Calculated properties

Task: estimate the HSE06 ΔSCF on r²SCAN geometries result for a sulfur-on-zinc antisite (S_Zn) in sphalerite (zinc(II) sulfide) (charge +2, atom: S with 2 S at 1.99 to 2.13 Å, part of the defect) (remark: such values missed their lab check, which had only other elements).
Answer: S 2p core-electron binding energy shift (ΔCEBE) relative to the pristine lattice 2.70 eV

Task: estimate the r²SCAN+rVV10 result for Ga adatom on free-standing 1H-WS2 monolayer with a WS_3 vacancy cut from the upper face, one W removed with three of its S neighbours (in its adsorbed configuration, reached from the upper face).
Answer: d_min(Ga–S) 2.83 angstrom

Q: What does r2SCAN give for an O atom (bonded to 2 Ga and 1 Zn; 2.72 Å from the defect) at interstitial H (charge -1; as H on metal; nearest metals Zn at 1.6 Å, Ga at 1.7 Å, Ga at 3.2 Å, Ga at 3.5 Å and Zn at 3.6 Å) in amorphous In-Ga-Zn oxide (In:Ga:Zn = 2:3:1) (remark: not checked against measurements; a learned potential made the glass; usually not the lowest form at this charge; without the cell's charged background, about 0.2 eV higher per unit of positive charge; with the core hole its sign may differ)?
A: The initial-state ΔBE(O 1s) vs. the O mean in the defect-free film is -0.70 eV and the O 1s BE shift (initial state only, same atom, defective minus pristine) is -0.19 eV.

Task: estimate the TASK on r²SCAN geometries result for Be-doped GaP (F-43m, 3.9×10²⁰ cm⁻³, 1.56% of Ga sites substituted) (periodic charge-neutral doping, pristine r2SCAN lattice constants, SOC not included) (remark: the same calculation in HSE06 missed its lab check).
Answer: calculated carrier-induced bandgap shift at matched hole density (undoped host, uniform neutralising background) 0.012 eV, optical mass of the pristine host at the same hole density with compensating jellium 0.424 m_0 and unscreened plasma energy of the pristine host with as many holes and a uniform compensating background charge 1.12 eV

Q: What does HSE06 give for N on O's site next to Sc on Mg's site in MgO [Fm-3m] (in its lowest form at each charge) (remark: the supercell may bias an open shell's anisotropy; not checked against measurements)?
A: The lowest eigenvalue of the elastic dipole tensor in charge state +1, with the Fermi level at the VBM (positive for lattice expansion) is 4.2 eV, the median eigenvalue of Pij for q = +1 and EF = Ev (positive = lattice expansion) is 8.3 eV and the P_max(q = +1, EF = E_VBM), largest eigenvalue of the elastic dipole tensor (positive = expansion) is 10.6 eV.

Q: What does RPBE on r²SCAN geometries give for Cr migration by the interstitial mechanism in Mo3Si [Pm-3n] (remark: not checked against measurements)?
A: The barrier to long-range 3D migration is 0.82 eV and the formation energy of the highest transition state for Cr migration, referenced to bulk Cr is 6.37 eV.

Task: estimate the r²SCAN+rVV10 with HSE06 band edges result for interstitial N in stibnite Sb2S3 [Pnma] (in the growth that favours it most, with chemical potentials relative to the elements of -1.03 eV for N) (remark: a lower state may be missing; not checked against measurements).
Answer: ΔEf(q = -2) with the Fermi energy at the VBM 5.81 eV, ΔEf(q = -3) with the Fermi energy at the VBM 6.35 eV and energy of defect formation with the Fermi level at the gap centre 2.81 eV

Q: What does r2SCAN give for Si dangling bond back-bonded to two Si and one O near the HfO2/Si(001) interface (0.4 Å into the Si from interface 1, the upper (001) face of Si against HfO2, total charge 0, reaction: Si-H + H2O → Si-OH + H2) (remark: one path at one site in one model; more than one step, with one saddle converged; the reactants have a lower arrangement; the start differs between HSE06 and r2SCAN; not checked against measurements)?
A: The forward activation energy is 0.98 eV.

Task: estimate the r²SCAN ΔSCF on r²SCAN+rVV10 geometries result for a Ta atom (in C8H24N4Ta; bonded to 4 N, and to 2 O of the surface) of the adsorbed product of the step O-H* + Ta(NMe2)5 → O-Ta(NMe2)4* + HNMe2 on amorphous HfO2 with 6.7 OH per nm² (coverage 0.84 per nm²) (remark: not checked against measurements; one small patch, and a learned potential made the glass; the product may have lower forms; less sure for a transition metal in a compound).
Answer: ΔEB(Ta 4f7/2) relative to Ta bonded to 5 N in gas-phase PDMAT 0.43 eV, initial-state part of the Ta 4f7/2 shift (relative to Ta bonded to 5 N in gaseous Ta(NMe2)5) 1.21 eV and final-state (screening) part of the Ta 4f7/2 shift (relative to Ta bonded to 5 N in gaseous Ta(NMe2)5) -0.78 eV

Q: What does PW6B95-D3(BJ)//ωB97X-D3(BJ) give for the gas-phase abstraction Pt(CH3)3Cp + CH3 → Pt(CH2)(CH3)2Cp + CH4 (remark: the same calculation in ωB97M-V missed its lab check on transition metals' reaction enthalpies)?
A: The ΔHr(T = 298 K) is -25.3 kJ mol⁻¹.

Q: What does ωB97M-V//r²SCAN+rVV10 give for the reaction O-H* + Si2Cl6 → O-Si(SiCl3)Cl2* + HCl (first ligand exchange; SiCl3 = trichlorosilyl) on wurtzite ZnO(10-10), hydroxylated with 3.0 nm⁻² terminal OH, 3.0 nm⁻² bridging OH and 3.0 nm⁻² H2O (lateral cell area of 1.34 nm²) (remark: not checked against measurements; that state lies past the path's highest saddle)?
A: The adsorption energy before reaction (negative if bound) is -1.16 eV.

Q: What does r²SCAN-D4//ωB97X-D3(BJ) (ωB97X-V for some structures) give for the product complex of the gas-phase ligand exchange MoF5 + AlH(CH3)2 → MoHF4 + Al(CH3)2F (doublet) (remark: not checked against measurements)?
A: The H − H(separated reactants) at 298 K is -222.6 kJ mol⁻¹.